| Formula | Symmetry | Case | Theory | Remark | Result |
|---|---|---|---|---|---|
| Sr2CP2Cl2 | C2/m | -3% biaxial strain in the (001) plane | PBE0@PBE | - | calculated band gap 2.8 eV |
| Sr2ZrTiO6 | P4/mmm | - | DFT-PBE | - | volume 13 Å³/atom |
| GaAlAsSb | P3m1 | -0.8% biaxial strain in the (0001) plane | DFT (LDA) | - | volume 25 Å³/atom |
| CuAlSSe | R3m | - | DFT-r2SCAN | without LO-TO splitting | highest zone-center phonon 530 cm-1 |